{"formula": "CoRh2Te4", "case": "(001) film, about 12 Å thick (on the ordered crystal's own axes)", "xc": "HSE06", "magnetic moment [μ_B/atom]": 0.21}
{"formula": "TlMnSbI₆", "sg": "P312", "case": "(112̄0) surface, 7.5 Å slab", "xc": "r2SCAN+rVV10", "magnetic moment [μ_B/atom]": 0.56}
{"formula": "CoPt₂Ni₄", "case": "film, in (100) orientation,, thickness ≈ 8 Å, indices referred to the ordered cell, Pd substituted for the outermost Pt", "xc": "r2SCAN", "magnetic moment [μ_B/atom]": 0.87}
{"formula": "InCrO₂", "sg": "R3̄m", "case": "(112̄0) surface, 9.0 Å slab", "xc": "HSE06", "magnetic moment [μ_B/atom]": 0.75}
{"formula": "Cs₂MoOF₅", "sg": "I4mm", "case": "(1 0 0) surface, 6.4 Å slab", "xc": "HSEsol", "magnetic moment [μ_B/atom]": 0.11}
{"formula": "Mn₂Ge", "sg": "I4/mmm", "case": "(0 0 1) surface, 18.4 Å slab", "xc": "r2SCAN", "magnetic moment [μ_B/atom]": 1.63}
{"formula": "RuNi₄", "sg": "Immm", "case": "(0 1 0) surface, 5.3 Å slab", "xc": "BEEF-vdW", "magnetic moment [μ_B/atom]": 0.50}
{"formula": "U₂Ir₂Ga", "sg": "P4/mbm", "xc": "PBEsol+SOC", "magnetic moment [μ_B/atom]": 0.11}
{"formula": "CeGa₂", "sg": "P6/mmm", "case": "(112̄0) surface, 4.2 Å slab", "xc": "BLYP+SOC", "magnetic moment [μ_B/atom]": 0.51}
{"formula": "Fe5Co", "sg": "P2/m", "xc": "LDA", "magnetic moment [μ_B/atom]": 2.26}
{"formula": "Mg₂VBr₆", "sg": "C2/m", "case": "atomically thin sheet, 1 layer thick", "xc": "rev-vdW-DF2", "magnetic moment [μ_B/atom]": 0.33}
{"formula": "Ir2NiO6", "sg": "P42/mnm", "case": "(001) surface, 9.2 Å film", "xc": "r2SCAN", "magnetic moment [μ_B/atom]": 0.23}
{"formula": "U₂Co₃Si", "sg": "P6₃/mmc", "xc": "PBEsol", "magnetic moment [μ_B/atom]": 0.04}
{"formula": "YMn₂Si₂", "sg": "I4/mmm", "case": "(1 0 0) surface, 3.8 Å slab", "xc": "PBEsol", "magnetic moment [μ_B/atom]": 1.07}
{"formula": "PtNi₂Cu₃", "sg": "R3̄m", "case": "(0001) surface, 18.8 Å slab", "xc": "r2SCAN", "magnetic moment [μ_B/atom]": 0.25}
{"formula": "Ni₃Cu", "sg": "Imm2", "xc": "HSE06", "magnetic moment [μ_B/atom]": 0.51}
{"formula": "Cd₆MgMnS₄Se₄", "sg": "P2/m", "xc": "r2SCAN", "magnetic moment [μ_B/atom]": 0.31}
{"formula": "Cr₄Fe₅", "sg": "I4/mmm", "case": "(1 0 0) surface, 8.3 Å slab", "xc": "r2SCAN", "remark": "doubtful: the cells may be in different spin or electronic states, so their differences needn't come from the stated change", "magnetic moment [μ_B/atom]": 1.63}
{"formula": "CsMnBr₃", "sg": "P6₃/mmc", "xc": "r2SCAN+rVV10", "remark": "not the ground state", "magnetic moment [μ_B/atom]": 1.00}
{"formula": "NiWO4", "sg": "P2/c", "case": "(010) surface, 16.9 Å film", "xc": "HLE16", "remark": "not the ground state", "magnetic moment [μ_B/atom]": 0.33}
{"formula": "FeRu₂Sn₃", "sg": "Imma", "xc": "MS-B86bl", "magnetic moment [μ_B/atom]": 0.52}
{"formula": "PdNiF2", "sg": "R-3m", "case": "(11-20) surface, 5.7 Å film", "xc": "HSE06", "magnetic moment [μ_B/atom]": 0.25}
{"formula": "Hf₈Co₄CuRh₃", "sg": "I4/mmm", "xc": "r2SCAN", "magnetic moment [μ_B/atom]": 0.31}
{"formula": "MnFeAs", "sg": "P6̄2m", "xc": "HSE06", "magnetic moment [μ_B/atom]": 1.95}